{"formula": "a-TiO₂ with a surface OH coverage of 4.1 per nm²", "case": "reaction O-[C4H12NSi]* + Ti(NMe2)4 → O-Ti(NMe2)3* + [C4H12NSi]NMe2* (Ti(NMe2)4 = tetrakis(dimethylamido)titanium) at a full inhibitor layer of bis(dimethylamino)dimethylsilane (bound by SiMe2(NMe2)2 + H* → SiC4H12N* + C2H7N; 2.0 per nm²), less one molecule per cell,, 1.46 nm² of surface per supercell", "xc": "r2SCAN+rVV10", "remark": "not checked against measurements; from a constrained structure, not a true saddle; one patch of a glass that a learned potential made; the true top may be higher", "apparent activation energy relative to the separated reactants [eV]": 0.31, "activation barrier relative to the adsorbed state [eV]": 1.92}
{"formula": "InP (indium(III) phosphide)", "case": "Re incorporated on the In sublattice, 1e20 neutral defects per cm³ at 300 K, in the relaxation time approximation", "xc": "r2SCAN + T-matrix and Boltzmann transport", "remark": "this method missed its lab check", "phonon frequency at 50% cumulative lattice thermal conductivity [THz]": 1.3, "phonon mean free path ℓ at which the normalised accumulated κ is 50% [nm]": 520}
{"formula": "In₂O₃ with an amorphous structure", "case": "O atom (bonded to 4 In; 2.66 Å from the defect) at an O vacancy (charge +2; the missing O was bonded to 4 In; nearest metals In at 2.3 Å, In at 2.5 Å, In at 2.5 Å, In at 2.6 Å and In at 3.1 Å)", "xc": "r²SCAN", "remark": "not checked against measurements; a learned potential made the glass; without the cell's charged background, about 0.2 eV higher per unit of positive charge; with the core hole its sign may differ", "initial-state contribution to the O 1s binding energy shift from the average over O atoms in the defect-free film [eV]": 0.51, "initial-state O 1s core-level shift (CLS) from the same atom's binding energy in the pristine structure [eV]": 0.50}
{"formula": "aqueous conversion of [In(HO2)2(H2O)5]⁺ (capped octahedral, singlet, ligand bound by 2 O, protonated at O ×2) to [In(HO2)2(H2O)4]⁺ (octahedral, singlet, ligand bound by 2 O, protonated at O ×2)", "case": "balanced by liquid water; ligand, in any protonation state: peroxide", "xc": "r2SCAN-D4/SMD//B3LYP-D4 with no outer waters", "remark": "not checked against measurements", "standard Gibbs energy change at 25 °C [kJ/mol]": -13.3}
{"formula": "α-cristobalite SiO2(101) with 2.4 OSiMe3 and 2.4 OH per nm²", "case": "reacted tBuCOOH (turned into C6H13O2 (with CH3 from the slab, on Si)), coverage 0.61 per nm²", "xc": "r2SCAN on r2SCAN+rVV10 geometries", "remark": "one of several forms of this termination; other products may be lower", "ΔE_vac (adsorbate-covered minus adsorbate-free surface) [eV]": -0.28}
{"formula": "polar orthorhombic (Pca21) ZrO2 with Ta on 12.5% of the cation sites and compensating vacancies on 3.12% of the cation sites", "case": "stress-free, one quasi-random Zr27Ta4O64 cell, uniform polarization reversal through the tetragonal structure", "xc": "r2SCAN+rVV10", "remark": "not checked against measurements", "barrier height for polarization switching [meV per formula unit]": 42.3, "ΔE(reversed − initial), same dopant site occupancy [meV per formula unit]": 8.4, "spontaneous polarization Ps (half the switched charge along c) [μC/cm²]": 55.2}
{"formula": "clean (10-10) surface of AlN", "case": "F atom (bonded to S, and to Al of the surface) of intact adsorbed SF6, areal coverage of 1.08 per square nanometer", "xc": "r2SCAN+rVV10", "remark": "at best metastable, as a reacted form is lower", "interatomic distance between bonded F and S atoms [Å]": 1.65, "F(adsorbate)-Al(surface) bond distance [Å]": 2.13, "height along the surface normal, measured from the adsorbate-free slab's topmost heavy atom [Å]": 1.8}
{"formula": "ZrO₂:Mn (Pca2₁, 9.38% cation-site substitution, 4.69% of O sites vacant for charge balance)", "case": "zero stress, one Zr₂₉Mn₃O₆₁ special quasirandom structure (SQS)", "xc": "GGA-PBEsol", "remark": "a more distorted form of the stress-free polar phase is lower", "mean static dielectric constant at fixed strain": 28.0, "static dielectric tensor component ε11 at fixed strain, with 1 along the long axis a": 23.2, "κ along b (static, fixed strain)": 27.8, "κ along the polar axis c (static, fixed strain)": 33.1}